Calculated properties

[r²SCAN] PtRhCo8 (P4/m), +1% biaxial strain in the (001) plane: magnetic moment per atom = 1.67 μB/atom